Calculated properties

Q: What does r2SCAN+SOC give for HfCr₃N₂ (P4mm) (remark: doubtful)?
A: The magnetic moment per atom is 0.46 Bohr magnetons per atom.

Task: estimate the TASK result for CaMnSb₂ (P4/nmm) ((001) biaxial strain, ε = +3%).
Answer: magnetic moment per atom 0.00 Bohr magnetons per atom

Task: estimate the DFT-r2SCAN result for TaVZr2Se8 (P-1).
Answer: magnetic moment per atom 0.17 Bohr magnetons per atom

Q: What does optB88-vdW give for BaIrSnO₆ (P312)?
A: The magnetic moment per atom is 0.24 Bohr magnetons per atom.

Task: estimate the optPBE-vdW result for Sr₂Cr₂O₅ (Pmmm) (using the Sr₂Ti₂O₅ cell parameters).
Answer: magnetic moment per atom 0.58 Bohr magnetons per atom

Q: What does DFT-r2SCAN give for CoNi₄Al₅ (P3m1) (under 4 GPa)?
A: The magnetic moment per atom is 0.20 Bohr magnetons per atom.

Task: estimate the r2SCAN-L result for BaMoH₆ (R3̄m).
Answer: magnetic moment per atom 0.29 Bohr magnetons per atom

Q: What does r2SCAN+rVV10 give for Ta2MnPd9 (I4/mmm) (+2.4% uniaxial strain along [100], other dimensions held) (remark: not the ground state)?
A: The magnetic moment per atom is 0.42 Bohr magnetons per atom.

Q: What does PBEsol+SOC give for NpNi₂Si₂ (I4/mmm) (remark: not the ground state; doubtful)?
A: The magnetic moment per atom is 0.00 Bohr magnetons per atom.

Q: What does DFT-HSE06 give for CaGd3Cd12 (P-6m2)?
A: The magnetic moment per atom is 1.42 Bohr magnetons per atom.

Q: What does DFT-r2SCAN give for RuCoNi2Al4 (Amm2)?
A: The magnetic moment per atom is 0.12 Bohr magnetons per atom.

Q: What does DFT-PBEsol give for Mn₃Pb₃Se₅Te (P3m1)?
A: The magnetic moment per atom is 1.22 Bohr magnetons per atom.

Task: estimate the DFT-HSE06 result for Rb₂CaMn₂Te₄ (C2/m) (using the Cs₂CaMn₂Te₄ cell parameters).
Answer: magnetic moment per atom 0.00 Bohr magnetons per atom

Task: estimate the DFT-PBEsol result for K₄NiO₄ (C2/m) (moments aligned ferromagnetically).
Answer: magnetic moment per atom 0.22 Bohr magnetons per atom

Task: estimate the LDA+U result for Ni2GeO4 (Fd-3m).
Answer: magnetic moment per atom 0.57 Bohr magnetons per atom

Q: What does BEEF-vdW give for Cr₂FePt₉ (P4/mmm)?
A: The magnetic moment per atom is 0.87 Bohr magnetons per atom.

Q: What does DFT-r2SCAN give for CaLa₂RhO₆ (R3̄) ((0001) biaxial strain, ε = -0.75%)?
A: The magnetic moment per atom is 0.10 Bohr magnetons per atom.

Q: What does DFT-r2SCAN give for MgTi₃Co₄ (R3̄m) (remark: doubtful)?
A: The magnetic moment per atom is 0.25 Bohr magnetons per atom.

Task: estimate the DFT-HSE06 result for Fe3Ir (P4/mmm).
Answer: magnetic moment per atom 2.47 Bohr magnetons per atom

Q: What does DFT-HSE06 give for TiMnTe₄ (P3̄m1) ((0001) plane strained biaxially by +3%, remaining dimensions unchanged)?
A: The magnetic moment per atom is 0.53 Bohr magnetons per atom.

Task: estimate the r2SCAN+SOC result for MgFeRh4Al2 (P4/mmm).
Answer: magnetic moment per atom 0.56 Bohr magnetons per atom

Task: estimate the PBEsol+SOC result for Pu₄SeS₃ (Pm3̄m).
Answer: magnetic moment per atom 2.46 Bohr magnetons per atom

Q: What does DFT-HSE06 give for Zr₂Ti₂CrN₅ (Cm) (uud state)?
A: The magnetic moment per atom is 0.07 Bohr magnetons per atom.

Task: estimate the BEEF-vdW result for Mn₂IrCo₂PdGa₂ (P4̄m2) ((001) biaxial strain, ε = +2.4%).
Answer: magnetic moment per atom 1.15 Bohr magnetons per atom

Q: What does r2SCAN+SOC give for Y₃MnO (P4/mbm)?
A: The magnetic moment per atom is 0.69 Bohr magnetons per atom.

Q: What does LAK give for ScCrO₄ (I4₁/amd) (initial space group I41/amd)?
A: The magnetic moment per atom is 0.17 Bohr magnetons per atom.

Q: What does optB88-vdW give for Co₃Zn₂B₂ (Cmmm) (moments aligned ferromagnetically)?
A: The magnetic moment per atom is 0.14 Bohr magnetons per atom.

Q: What does DFT-PBEsol give for TaMoCo (I4mm)?
A: The magnetic moment per atom is 0.46 Bohr magnetons per atom.

Task: estimate the vdW-DF2 result for Na₃Cu₃Zn₂NiO₆ (P31m).
Answer: magnetic moment per atom 0.13 Bohr magnetons per atom

Task: estimate the DFT-PBEsol result for Co4AuSn5 (P4/mmm) (on the lattice of Co4AuGa5).
Answer: magnetic moment per atom 0.04 Bohr magnetons per atom

Q: What does DFT-PBEsol give for LuFeNO (P4/mmm) (spins up-down-up-down)?
A: The magnetic moment per atom is 0.00 Bohr magnetons per atom.

Task: estimate the DFT-HSE06 result for TlRuCrO₆ (P3̄1c) (remark: doubtful).
Answer: magnetic moment per atom 0.11 Bohr magnetons per atom